First-principles data

compound & space group & case & functional & remark & result \\
\hline
ZnInGaO4 (indium gallium zinc oxide) & R3m, No. 160 & Ir_{In} defect & hybrid DFT (HSE06) & - & closest iridium–oxygen distance, charge state +2 1.92 Å; iridium displacement from the lattice site in the +2 charge state 0.02 Å; closest iridium–oxygen distance, charge state +1 2.00 Å; iridium displacement from the lattice site in the +1 charge state 0.02 Å; closest iridium–oxygen distance, charge state 0 2.08 Å; iridium displacement from the lattice site in the 0 charge state 0.00 Å \\
B-tantala & - & Ir_{Ta} defect & DD-RSH-CAM & - & closest iridium–oxygen distance, charge state 0 1.76 Å; iridium displacement from the lattice site in the 0 charge state 0.14 Å; closest iridium–oxygen distance, charge state -1 1.89 Å; iridium displacement from the lattice site in the -1 charge state 0.18 Å; closest iridium–oxygen distance, charge state -2 1.95 Å; iridium displacement from the lattice site in the -2 charge state 0.19 Å \\
bixbyite indium(III) oxide & - & Ir_{In} defect, Wyckoff 8a site, 6-fold coordinated by O, mean neighbour distance 2.18 Å & DD-RSH-CAM & - & closest iridium–oxygen distance, charge state 0 2.08 Å; iridium displacement from the lattice site in the 0 charge state 0.00 Å \\
anatase TiO2 & I41/amd & Ir on Ti's site & DD-RSH-CAM & this charge state isn't settled & closest iridium–oxygen distance, charge state +4 1.76 Å; iridium displacement from the lattice site in the +4 charge state 0.10 Å; closest iridium–oxygen distance, charge state +3 1.87 Å; iridium displacement from the lattice site in the +3 charge state 0.08 Å; closest iridium–oxygen distance, charge state +2 1.89 Å; iridium displacement from the lattice site in the +2 charge state 0.01 Å \\